{"formula": "Er2BiSe", "sg": "R-3m, No. 166", "xc": "SevenNet-0 (machine-learned potential)", "ΔHf [eV/atom]": -1.31}
{"formula": "MnCoPtGa", "sg": "F-43m", "xc": "RPA@PBEsol", "remark": "doubtful: it includes the strain energy of another functional's geometry", "ΔHf [eV/atom]": -0.45}